Calculated properties

Formula & Space group & System & Theory & Result \\
\hline
cubic PdZnAl & F$\bar{4}$3m, no. 216 & - & MACE-MPA-0 (machine-learned potential) & E$_{form}$ -0.42 eV per atom \\
beta-silicon nitride(0001) surface & - & 7.3 Å film & HSE06@PBE & ionization potential 6.69 eV \\
rhombohedral ScIn$_{2}$GaO$_{6}$ & R3, no. 146 & - & DFT (PBE) & computed largest eigenvalue gap in the neighborhood of the Fermi level 2.388 eV; computed energy gap between occupied and unoccupied states 2.388 eV \\
monoclinic WMoTe$_{4}$ & C2/m, no. 12 & isolated sheet, 1 layer & DFT (PBEsol) & computed smallest direct gap 1.083 eV \\